First-principles data

ZrHf7Si8 (Pmmm); MS2; calculated band gap 0.00 eV
Ta3WC4 (R-3m); GGA-PBEsol; formation energy -0.45 eV per atom
Mo2 Nb1 S8 V1 (P-6m2, #187); LDA (remark: doubtful: it includes the strain energy of another functional's geometry); formation energy -1.12 eV per atom
O5 S1 Zr1 (Pnma, #62); SevenNet-l3i5 (machine-learned potential); lowest optical phonon at the zone centre (negative if imaginary) -45.15 cm⁻¹